Task: estimate the r2SCAN result for KInZrS4 (space group P21/m).
Answer: reaction energy for loss of solid sulfur 0.94 eV per S atom and mass fraction released as S in the first step 3.0 %